Simulation summary

compound & system & method & remark & N$_{s}$↑ − N$_{s}$↓ in the atom's PAW sphere [electrons] & p spin population ρ$_{p}$ inside the atom's PAW sphere [electrons] \\
\hline
amorphous-phase InGaZnO$_{4}$ & O atom (neighbours Ga at 1.84 Å (which has 4 O), Ga at 1.87 Å (3 O), Zn at 1.94 Å (5 O); 3.18 Å from the defect) at an O vacancy holding one H (charge 0; as H on metal; the missing O was bonded to 1 Ga and 3 Zn; nearest metals Zn at 1.7 Å, Zn at 1.9 Å, Ga at 2.1 Å, Zn at 2.2 Å and In at 3.4 Å) & r2SCAN meta-GGA & a learned potential made the glass; it may ionize in a larger cell; this form is never the stable one in HSE06 & 0.005 & 0.060 \\